DFT results

α-cristobalite SiO₂(101) surface with 4.9 single silanol groups per nm², band of the O-H stretch of hydrogen-bonded OH bonded to Si (one mode per cell) at the reacting site after the step B-O-H* + Hf(NMe2)4 → B-O-Hf(NMe2)3* + HNMe2 (earlier: BCl3 binds at O-H and loses Cl as HCl, then H2O replaces the grafted group's Cl with OH, releasing HCl (twice)), cell covering 1.6 square nanometres / r2SCAN+rVV10 (remark: such values missed their lab check in r2SCAN+rVV10; the product may have lower forms; rough for a hydrogen-bonded group) / fundamental frequency in the Morse oscillator model: 3112 cm-1